bare TiN(100) slab, (ethylcyclopentadienyl)(pyrrolyl)ruthenium adsorbed on a full inhibitor layer of acetylacetone (enol) (bound by Hacac → C5H7O2* + ½ H2; 3.4 per nm²), 1.78 nm² periodic slab model
functional: r²SCAN+rVV10
remark: its electronic state is in doubt
shortest distance from the molecule's H to an inhibitor's C: 2.68 angstrom
height of the precursor Ru atom above the topmost heavy atom of the undisturbed layer: 3.7 angstrom
net Bader charge of the adsorbed molecule: 0.00 e

bare Cu(111) surface, dicarbonyl(cyclopentadienyl)cobalt adsorbed on a full inhibitor layer of aniline (bound by aniline → C6H6N* + ½ H2; 5.4 per nm²), less one molecule per cell,, 1.48 nm² periodic slab model
functional: r²SCAN+rVV10
shortest distance from the molecule's H to an inhibitor's C: 2.67 angstrom
height of the precursor Co atom above the topmost heavy atom of the undisturbed layer: 3.1 angstrom
net Bader charge of the adsorbed molecule: -0.01 e

bare Ru(0001), bis(ethylcyclopentadienyl)ruthenium adsorbed on a full inhibitor layer of 1,3-diisopropylimidazol-2-ylidene (bound by IiPr → C9H15N2* + ½ H2; 1.9 per nm²), 1.57 nm² cell
functional: r²SCAN+rVV10
shortest distance from the molecule's H to an inhibitor's C: 2.64 angstrom
height of the precursor Ru atom above the topmost heavy atom of the undisturbed layer: 3.1 angstrom
net Bader charge of the adsorbed molecule: -0.01 e